crystal  symmetry  case  theory  remark  result
Au1 Cu3  -  (111) slab, thickness: approx. 11 Å  r2SCAN  -  E_vac − EF 4.92 eV
monoclinic B1 O1 S2 Sc1  Cc, #9  -  PBE  -  mean O NN distance 1.354 angstrom; mean S NN distance 1.838 angstrom
Si-II  -  substitutional In atom, with 6.25% indium  LDA  doubtful  electronic DOS in a window of about ±0.4 eV centered on the Fermi energy 0.324 states/eV per atom
hexagonal B1 N1  P-6m2, #187  two-dimensional (2D) nanosheet, 1L  PET-OMat-S (machine-learned potential)  doubtful: it includes the strain energy of another functional's geometry  ΔEf -1.33 eV per atom
trigonal Cd1 Mg1 Se2  P3m1, #156  -  PET-OMAD-S (machine-learned potential)  -  cell volume per atom 27.2 Å^3/atom
rhombohedral C1 O1 Ti2  R-3m, #166  (11-20) surface plane, d_slab = 4.5 Å  PBEsol  -  E_vac − EF 3.46 eV
orthorhombic Al4 As4 Ga2 P1 Sb1  C222, #21  -  PBE+D3(BJ)  -  harmonic mean of the directional hole effective masses 0.211 m_0
cubic Ag1 Co3  Pm-3m, #221  -  EAM (force field)  -  cell volume per atom 12.9 Å^3/atom